{"formula": "Ag1 Cu3 Ni2 Sn2", "sg": "No. 25", "case": "+0.75% strain applied along the [100] axis", "xc": "r²SCAN", "maximum first-shell bond length around silver [angstrom]": 2.855, "mean transverse strain ε_trans [%]": -0.295}
{"formula": "Ag3 Al1 Cu3 Sn1", "sg": "No. 6", "case": "+1.2% equibiaxial strain in (001)", "xc": "r²SCAN", "maximum first-shell bond length around silver [angstrom]": 3.049}
{"formula": "Ag3 Au1", "sg": "No. 65", "case": "-1.5% strain applied along the [001] axis", "xc": "GGA-PBE", "maximum first-shell bond length around silver [angstrom]": 2.942, "mean transverse strain ε_trans [%]": 0.501}
{"formula": "Ni3Ag3Sn2", "sg": "Pm", "case": "+2% biaxial strain in the (001) plane", "xc": "GGA-PBEsol", "maximum first-shell bond length around silver [angstrom]": 3.290, "out-of-plane strain ε⊥ for the (001) orientation [%]": -1.821}
{"formula": "TaW3Ag", "sg": "Cm", "case": "at 2.5 GPa", "xc": "r²SCAN", "maximum first-shell bond length around silver [angstrom]": 3.225, "relative volume variation [%]": -1.002}
{"formula": "AgTlTe", "sg": "Pnma", "xc": "GGA-PBE", "maximum first-shell bond length around silver [angstrom]": 3.624}
{"formula": "Ag1 Au2 Co1 Sn4", "sg": "No. 10", "case": "-1% strain applied along the [010] axis", "xc": "GGA-PBEsol", "maximum first-shell bond length around silver [angstrom]": 2.824, "mean transverse strain ε_trans [%]": 0.390}
{"formula": "Ag1 Au2 Hf1 Zr5", "sg": "No. 42", "case": "+3% equibiaxial strain in (001)", "xc": "r²SCAN", "maximum first-shell bond length around silver [angstrom]": 3.304, "out-of-plane strain ε⊥ for the (001) orientation [%]": -4.076}
{"formula": "Ti4AgCu3", "sg": "Amm2", "case": "+1% biaxial strain in the (001) plane", "xc": "GGA-PBEsol", "maximum first-shell bond length around silver [angstrom]": 2.720, "out-of-plane strain ε⊥ for the (001) orientation [%]": -1.147}
{"formula": "Ag2 As1 Bi1 K4", "sg": "No. 38", "xc": "GGA-PBEsol", "maximum first-shell bond length around silver [angstrom]": 3.191}
{"formula": "Ag6SnSb", "sg": "Pmm2", "case": "+1% biaxial strain in the (001) plane", "xc": "GGA-PBEsol", "maximum first-shell bond length around silver [angstrom]": 3.061, "out-of-plane strain ε⊥ for the (001) orientation [%]": -1.206}
{"formula": "Ag4 Br1 Cl4 Cs2 I1", "sg": "No. 6", "case": "-0.8% strain applied along the [001] axis", "xc": "GGA-PBEsol", "maximum first-shell bond length around silver [angstrom]": 2.908, "mean transverse strain ε_trans [%]": 0.222}
{"formula": "Ag11 Cu1 Sn4", "sg": "No. 42", "case": "-3% equibiaxial strain in (010)", "xc": "r²SCAN", "maximum first-shell bond length around silver [angstrom]": 3.169, "out-of-plane strain ε⊥ for the (010) orientation [%]": 3.998}
{"formula": "Ag6 Sn1 Zn1", "sg": "No. 25", "case": "-2.4% equibiaxial strain in (100)", "xc": "GGA-PBEsol", "maximum first-shell bond length around silver [angstrom]": 2.926, "out-of-plane strain ε⊥ for the (100) orientation [%]": 2.131}
{"formula": "Ag2 Cl1 H2 P1", "sg": "No. 38", "case": "at p = 3 GPa", "xc": "PBE+D3(BJ)", "maximum first-shell bond length around silver [angstrom]": 2.961, "relative volume variation [%]": -10.45}
{"formula": "Ag1 Al1 As1 Co1", "sg": "No. 6", "case": "-2.25% equibiaxial strain in (001)", "xc": "GGA-PBE", "maximum first-shell bond length around silver [angstrom]": 3.103, "out-of-plane strain ε⊥ for the (001) orientation [%]": 2.493}
{"formula": "Ag1 Co1 Nb1 Rh1", "sg": "No. 47", "case": "+2% equibiaxial strain in (001)", "xc": "r²SCAN", "maximum first-shell bond length around silver [angstrom]": 2.852, "out-of-plane strain ε⊥ for the (001) orientation [%]": -2.056}
{"formula": "Ag3 Cu3 Sn2", "sg": "No. 6", "case": "+2% strain applied along the [001] axis", "xc": "GGA-PBE", "maximum first-shell bond length around silver [angstrom]": 3.137, "mean transverse strain ε_trans [%]": -0.727}
{"formula": "AgAl", "sg": "Pmmn", "case": "+2.4% biaxial strain in the (010) plane", "xc": "GGA-PBE", "maximum first-shell bond length around silver [angstrom]": 3.174, "out-of-plane strain ε⊥ for the (010) orientation [%]": -3.411}
{"formula": "Ag2 Au1 Bi2", "sg": "No. 64", "xc": "r²SCAN", "maximum first-shell bond length around silver [angstrom]": 3.025}
{"formula": "Ag3CuAl8", "sg": "C222", "case": "-1.6% biaxial strain in the (001) plane", "xc": "r²SCAN", "maximum first-shell bond length around silver [angstrom]": 2.795, "out-of-plane strain ε⊥ for the (001) orientation [%]": 1.331}
{"formula": "Ag1 Li1 O6 Ta2", "sg": "No. 65", "case": "at p = 3 GPa", "xc": "GGA-PBE", "maximum first-shell bond length around silver [angstrom]": 2.741, "relative volume variation [%]": -1.849}
{"formula": "Ag2 Pb1 S4 Sn1", "sg": "No. 12", "case": "-1.6% strain applied along the [100] axis", "xc": "GGA-PBEsol", "maximum first-shell bond length around silver [angstrom]": 2.738, "mean transverse strain ε_trans [%]": 0.563}
{"formula": "Ag3 O4 V1", "sg": "No. 2", "case": "+1% equibiaxial strain in (001)", "xc": "r²SCAN", "maximum first-shell bond length around silver [angstrom]": 2.387, "out-of-plane strain ε⊥ for the (001) orientation [%]": -1.093}